Calculated properties

r2SCAN+rVV10 gives InAsTe$_2$ (space group R$\bar{3}$m, no. 166) a magnetic moment of 0.0 Bohr magnetons per atom.
HSE06+D3 gives tin selenohypodiphosphate (space group R$\bar{3}$, no. 148) a magnetic moment of 0.0 Bohr magnetons per atom.
r²SCAN gives defect chalcopyrite cadmium aluminum selenide a magnetic moment of 0.0 Bohr magnetons per atom.
r²SCAN predicts that Na6CdCl8 (space group Fm-3m) has a magnetic moment of 0.0 Bohr magnetons per atom.
r²SCAN gives CdAs2O6 (space group P-31m) a magnetic moment of 0.0 Bohr magnetons per atom.
r²SCAN gives RbNbS2 (space group R3m) a magnetic moment of 0.0 Bohr magnetons per atom.
r²SCAN gives RbCdAs$_3$O$_6$ (space group P3, no. 143) a magnetic moment of 0.0 Bohr magnetons per atom.
r²SCAN gives ScClF2 (space group P4/mmm) a magnetic moment of 0.0 Bohr magnetons per atom.
r²SCAN predicts that Ca3PbN (space group Pnma) has a magnetic moment of 0.0 Bohr magnetons per atom.
r²SCAN gives Ac2IrHg (space group R3m) a magnetic moment of 0.0 Bohr magnetons per atom.
r²SCAN gives Ca$_2$Pt$_2$Sb (space group C2/c, no. 15) a magnetic moment of 0.0 Bohr magnetons per atom.
r2SCAN+rVV10 predicts that RbNaI$_2$ (space group R$\bar{3}$m, no. 166) has a magnetic moment of 0.0 Bohr magnetons per atom.
r²SCAN predicts that SrGa$_2$As$_2$ (space group R$\bar{3}$m, no. 166) has a magnetic moment of 0.0 Bohr magnetons per atom.
r2SCAN+rVV10 predicts that LiAgI$_2$ (space group Pmc2$_1$, no. 26) has a magnetic moment of 0.0 Bohr magnetons per atom.
r²SCAN gives cubic Lu3TlN (space group Pm-3m) a magnetic moment of 0.0 Bohr magnetons per atom.
GGA-PBEsol predicts that Sc$_2$Mo$_2$AlC$_2$N (space group P6$_3$/mmc, no. 194) has a magnetic moment of 0.0 Bohr magnetons per atom.
r²SCAN predicts that HfIrGe (space group Pnma, no. 62) has a magnetic moment of 0.0 Bohr magnetons per atom.
r²SCAN predicts that CaLa3Sb4 (space group Pm-3m) has a magnetic moment of 0.0 Bohr magnetons per atom.
r2SCAN+rVV10 predicts that Mg2SBr2 (space group P-3m1) has a magnetic moment of 0.0 Bohr magnetons per atom.
r²SCAN predicts that Ag$_3$In (space group P6$_3$/mmc, no. 194) has a magnetic moment of 0.0 Bohr magnetons per atom.
r²SCAN gives YO(IO$_3$) (space group Pca2$_1$, no. 29) a magnetic moment of 0.0 Bohr magnetons per atom.
r2SCAN+rVV10 predicts that Rb$_2$HfBr$_6$ (space group P6$_3$mc, no. 186) has a magnetic moment of 0.0 Bohr magnetons per atom.
r²SCAN gives Rb$_4$ThO$_4$ (space group C2/m, no. 12) a magnetic moment of 0.0 Bohr magnetons per atom.
r²SCAN gives Ti$_2$Cu (space group I4/mcm, no. 140) a magnetic moment of 0.0 Bohr magnetons per atom.
r2SCAN+rVV10 gives sodium hexachlorohafnate (space group P$\bar{3}$1m, no. 162) a magnetic moment of 0.0 Bohr magnetons per atom.
r2SCAN+rVV10 gives KI (space group Cmcm) a magnetic moment of 0.0 Bohr magnetons per atom.
r2SCAN+rVV10 predicts that HgVO3 (space group P21/c) has a magnetic moment of 0.0 Bohr magnetons per atom.
r2SCAN+D4 gives BiO(HCO$_2$) (space group P2$_1$/m, no. 11) a magnetic moment of 0.0 Bohr magnetons per atom.
r²SCAN predicts that InSnP (space group P3m1) has a magnetic moment of 0.0 Bohr magnetons per atom.
r²SCAN gives Na$_3$CoH$_6$ (space group R$\bar{3}$, no. 148) a magnetic moment of 0.0 Bohr magnetons per atom.
r²SCAN gives SrTiCl$_6$ (space group P1, no. 1) a magnetic moment of 0.0 Bohr magnetons per atom.
r²SCAN predicts that Cs2HfCl6 (space group P-3m1) has a magnetic moment of 0.0 Bohr magnetons per atom.